First-principles data

Crystal, Symmetry, Theory, Result
double perovskite Ba2LuTaO6, -, r2SCAN, mass density 8.15 g/cc; E_compound − E_competing phases -99 meV per atom
HgAs2O6, "P-31m, No. 162", r²SCAN+rVV10, mass density 7.25 g/cc; E_compound − E_competing phases -71 meV per atom; cohesive energy Ec 3.87 eV per atom
Li2CaTa2O7, I4/mmm, r²SCAN+rVV10, mass density 6.34 g/cc; E_compound − E_competing phases 33 meV per atom; cohesive energy Ec 6.56 eV per atom
Gd2Pd5Ag, "P4/mmm, No. 123", r2SCAN, mass density 11.19 g/cc; E_compound − E_competing phases -33 meV per atom; cohesive energy Ec 4.71 eV per atom; electronic density of states at the Fermi level N(EF) 0.16 per eV per atom